DFT results

| Compound | Symmetry | Functional | Remark | E_f [eV/atom] |
|---|---|---|---|---|
| WNi3 | P63/mmc, no. 194 | r²SCAN-L | - | 0.0 |
| MgHg2STe2 | P3m1 | LDA | - | -0.5 |
| WHfNbO6 | P1 | PBEsol | - | -2.2 |
| Na3Tl2Br5 | C2/m | BEEF-vdW | - | -1.5 |
| Cu3Ga2Al | P4/mmm, no. 123 | SCAN | - | -0.1 |
| Mg3ZnSe3Te | Cm | PBEsol | - | -1.0 |
| La2Cu3Ge | Pmm2, no. 25 | OFR2 | - | -0.4 |
| Cs2HfCl4Br2 | C2/m | LDA | doubtful: it includes the strain energy of another functional's geometry | -2.1 |
| Mg2Sc2Ag3Zn | P-4m2, no. 115 | rev-vdW-DF2 | - | -0.3 |
| Sc2Sn | P63/mmc, no. 194 | MS0 | - | -0.6 |
| ordered In0.5Al0.25Ga0.25Se | C2, no. 5 | PET-MAD-S 1.6 (machine-learned potential) | - | -0.7 |
| InYAl4 | P-3m1 | r2SCAN | - | -0.2 |
| La3AsPSe | C2/c, no. 15 | SevenNet-0 (machine-learned potential) | - | -1.8 |
| MgV2Cl6 | C2/m, no. 12 | r2SCAN | not the ground state; doubtful: it includes the strain energy of another functional's geometry | -1.9 |
| Ta2VSi2Ge | Cmmm, no. 65 | N12 | - | -0.4 |
| Na2ZnCl4 | Cmmm, no. 65 | LAK | - | -1.9 |
| VTa4NbC6 | P3m1, no. 156 | PBEsol | - | -0.6 |
| Ga7P6Sb | R3m, no. 160 | HSE06 | - | -0.4 |
| InGaAl2P3Sb | Cm | PET-OMat-S (machine-learned potential) | - | -0.4 |
| In7P5Sb2 | R3m | r2SCAN | - | -0.3 |
| RbCd4P2Bi | R-3m, no. 166 | r²SCAN+SOC | doubtful: it includes the strain energy of another functional's geometry | -0.2 |
| ordered GeS1.5Se0.25Te0.25 | R3m, no. 160 | r2SCAN | - | -0.2 |
| stannite Cu2CdGeS4 | - | MS0 | doubtful: it includes the strain energy of another functional's geometry | -0.4 |
| Sc4BiSb3Se4 | I4mm, no. 107 | HSE06 | - | -1.2 |